First-principles data

r²SCAN run on Ba2Pd6AgB (space group R-3m, #166) finished: interband ε2 (0.5 eV) = 29, interband ε2 (0.75 eV) = 37, interband ε2 (1 eV) = 25, interband ε2 (1.25 eV) = 21, interband ε2 (1.5 eV) = 20, interband ε2 (2 eV) = 21
r²SCAN+rVV10 run on SrScAs (space group P4/nmm, #129) finished: interband ε2 (3 eV) = 6.4, interband ε2 (5 eV) = 6.4
r²SCAN run on YScInGa (space group F-43m) finished: interband ε2 (0.5 eV) = 13, interband ε2 (0.75 eV) = 21, interband ε2 (1 eV) = 34, interband ε2 (1.25 eV) = 46, interband ε2 (1.5 eV) = 33, interband ε2 (2 eV) = 25
r²SCAN run on CaLaIn2 (space group P4/mmm, #123) finished: interband ε2 (0.5 eV) = 50, interband ε2 (0.75 eV) = 12, interband ε2 (1 eV) = 21, interband ε2 (1.25 eV) = 27, interband ε2 (1.5 eV) = 28, interband ε2 (2 eV) = 22
r²SCAN run on ordered YSe0.75S0.25 (space group Cmmm, #65) finished: interband ε2 (3 eV) = 1.9, interband ε2 (5 eV) = 6.0
r²SCAN+rVV10 run on La8As4PSe3 (space group R-3m, #166) finished: interband ε2 (0.5 eV) = 1.4, interband ε2 (0.75 eV) = 0.53, interband ε2 (1 eV) = 0.29, interband ε2 (1.25 eV) = 0.18, interband ε2 (1.5 eV) = 0.18, interband ε2 (2 eV) = 3.2
r²SCAN run on Cu4AuZn3 (space group Pmma, #51) finished: interband ε2 (3 eV) = 8.6, interband ε2 (5 eV) = 5.3
r²SCAN run on Ti3CO3 (space group P2_1/m, #11) finished: interband ε2 (3 eV) = 4.0, interband ε2 (5 eV) = 7.4
r²SCAN run on HfPd5In2 (space group I4/mmm, #139) finished: interband ε2 (3 eV) = 18, interband ε2 (5 eV) = 8.0
r²SCAN run on Li2Mg3Au2Cd (space group P-4m2) finished: interband ε2 (0.5 eV) = 58, interband ε2 (0.75 eV) = 32, interband ε2 (1 eV) = 23, interband ε2 (1.25 eV) = 12, interband ε2 (1.5 eV) = 6.2, interband ε2 (2 eV) = 2.8
r²SCAN run on Sc8NSe3S3 (space group R-3m, #166) finished: interband ε2 (0.5 eV) = 58, interband ε2 (0.75 eV) = 46, interband ε2 (1 eV) = 31, interband ε2 (1.25 eV) = 22, interband ε2 (1.5 eV) = 15, interband ε2 (2 eV) = 9.7
r²SCAN run on AgBiZnO4 (space group Imma, #74) finished: interband ε2 (0.5 eV) = 5.0, interband ε2 (0.75 eV) = 4.4, interband ε2 (1 eV) = 4.2, interband ε2 (1.25 eV) = 3.9, interband ε2 (1.5 eV) = 3.4, interband ε2 (2 eV) = 3.3
r²SCAN run on HfZrRh (space group Cmcm) finished: interband ε2 (0.5 eV) = 78, interband ε2 (0.75 eV) = 51, interband ε2 (1 eV) = 30, interband ε2 (1.25 eV) = 23, interband ε2 (1.5 eV) = 25, interband ε2 (2 eV) = 27
r²SCAN run on ScTiB4 (space group P6/mmm, #191) finished: interband ε2 (3 eV) = 13, interband ε2 (5 eV) = 7.6
r²SCAN run on Y2NiIr3Ga4 (space group P-4m2) finished: interband ε2 (0.5 eV) = 91, interband ε2 (0.75 eV) = 54, interband ε2 (1 eV) = 33, interband ε2 (1.25 eV) = 23, interband ε2 (1.5 eV) = 22, interband ε2 (2 eV) = 18
r²SCAN run on Ti3Zn2Al4 (space group C2/m, #12) finished: interband ε2 (3 eV) = 14, interband ε2 (5 eV) = 21